Q: What does HISS give for PtSnHfS6 in No. 149?
A: The computed smallest direct gap is 2.746 eV and the hole mass (harmonic mean over directions) is 1.097 m_e.